Simulation summary

Task: estimate the PBE+D3(BJ) result for the (110) surface of zinc-blende GaP [F-43m] (15.4 Å film).
Answer: specific surface energy 1.0 J m-2
Experiment gives it a surface energy of 1.9 J/m² (zinc-blende, (110) face).

Q: What does r²SCAN+rVV10 give for LiCoF4(010) [P2_1/c] (7.2 Å thin film) (remark: not the ground state; doubtful: it includes the strain energy of another functional's geometry)?
A: The specific surface energy is 0.8 J m-2.

Q: What does PBE give for the (001) surface of rutile VO2 [P42/mnm] (5.7 Å film)?
A: The specific surface energy is 1.0 J m-2.

Q: What does PBE give for ScInN2(110) [P4/mmm] (4.5 Å thin film) (remark: doubtful: it includes the strain energy of another functional's geometry)?
A: The specific surface energy is 0.8 J m-2.

Task: estimate the LDA result for Zn5S3Se2(11-20) [R3m] (3.8 Å thin film).
Answer: specific surface energy 0.5 J m-2

Task: estimate the MACE-MPA-0 (machine-learned potential) result for TiO2(010) [Pnma] (7.5 Å thin film) (remark: doubtful).
Answer: specific surface energy 0.4 J m-2
As measured, TiO2 (rutile, P42/mnm) has a mean surface energy of 2.2 J/m² (surface enthalpy).

Task: estimate the PBEsol result for RhCo(10-10) [R-3m] (4.6 Å thin film) (remark: doubtful: it includes the strain energy of another functional's geometry).
Answer: specific surface energy 2.8 J m-2

Task: estimate the PW91 result for zincblende GaN(110) [F-43m] (4.8 Å thin film) (remark: doubtful: it includes the strain energy of another functional's geometry).
Answer: specific surface energy 1.9 J m-2

Q: What does PBEsol give for TiN(001) (10.5 Å thin film)?
A: The specific surface energy is 1.5 J m-2.

Q: What does PBE give for Sb4SeTe5(010) [Cm] (4.2 Å thin film)?
A: The specific surface energy is 0.1 J m-2.

Task: estimate the EAM (force field) result for the (110) surface of Ta [Im-3m] (21.1 Å film).
Answer: specific surface energy 2.0 J m-2
Experiment gives Ta (Im-3m) a mean surface energy of 2.5 J/m² (solid-vapor, at the melting point).

Task: estimate the LDA result for B31 NiSi(100) (10.4 Å thin film) (remark: doubtful: it includes the strain energy of another functional's geometry).
Answer: specific surface energy 2.6 J m-2

Q: What does PET-OMAD-S (machine-learned potential) give for W(111) (5.5 Å thin film)?
A: The specific surface energy is 3.7 J m-2.
Measurements on W (bcc, Im-3m) find a mean surface energy of 2.8 J/m².

Task: estimate the PBEsol result for Tl3InGa2C3(10-10) [P-62m] (5.3 Å thin film).
Answer: specific surface energy 1.1 J m-2

Task: estimate the PBE+D3(BJ) result for the (11-20) surface of Hg2SeTe [P3m1] (8.9 Å film) (remark: doubtful: it includes the strain energy of another functional's geometry).
Answer: specific surface energy 0.2 J m-2

Task: estimate the revPBE result for ZrO2(100) [Pca2_1] (8.0 Å thin film) (remark: doubtful: it includes the strain energy of another functional's geometry).
Answer: specific surface energy 1.0 J m-2
Experimentally, ZrO2 (monoclinic, P21/c) has a mean surface energy of 1.9 J/m² (surface enthalpy, derived from calorimetric data).

Task: estimate the PBE result for cubic LaH3(110) (11.7 Å thin film) (remark: doubtful: it includes the strain energy of another functional's geometry).
Answer: specific surface energy 0.7 J m-2

Task: estimate the PBE result for NbW2Mo2(010) [Cm] (6.8 Å thin film).
Answer: specific surface energy 3.0 J m-2

Task: estimate the PBEsol result for the (11-20) surface of MgZnTe2 [P3m1] (4.4 Å film).
Answer: specific surface energy 0.3 J m-2

Task: estimate the PBE result for Ga2Al3P3As2(010) [Cm] (3.9 Å thin film) (remark: doubtful: it includes the strain energy of another functional's geometry).
Answer: specific surface energy 0.6 J m-2

Q: What does PET-MAD-S 1.6 (machine-learned potential) give for HfCu(110) [Pm-3m] (4.5 Å thin film)?
A: The specific surface energy is 1.8 J m-2.

Q: What does EAM (force field) give for AgAu2(010) [Immm] (8.2 Å thin film)?
A: The specific surface energy is 1.0 J m-2.

Q: What does PBE give for GaAs(110) (10.2 Å thin film)?
A: The specific surface energy is 0.6 J m-2.
When it is measured, the surface energy is 0.76 J/m² ((110) face, fracture surface energy).

Task: estimate the r2SCAN result for Al3PAs2(100) [I-4m2] (4.0 Å thin film) (remark: doubtful: it includes the strain energy of another functional's geometry).
Answer: specific surface energy 0.7 J m-2